DFT results

With DFT-r2SCAN, we obtain for an O atom (bonded to 1 In, 1 Ga and 2 Zn; 2.89 Å from the defect) at an O vacancy holding one H (charge +1; as H on metal; the missing O was bonded to 3 In and 1 Zn; nearest metals In at 2.0 Å, Zn at 2.3 Å, In at 2.4 Å, In at 2.5 Å and Zn at 2.8 Å) in amorphous oxide with a metal composition of In:Ga:Zn = 2:1:3 (remark: such values missed their lab check; a learned potential made the glass) a ¹⁷O QCC (C_Q) of -2.35 MHz and an asymmetry parameter of the nuclear quadrupole interaction of 0.42.
Calculations on the reaction Ni(CH3C(CH2)CH3)Cl* → NiCl* + CH3C(CH2)CH3* on Al-terminated NiAl(100) with r2SCAN+rVV10//rev-vdW-DF2 (remark: this method puts whole depositions too far uphill; a bond is so stretched that an adsorbate may be little more than its pieces) yield a reaction energy for separately adsorbed reactants and products of -0.11 eV.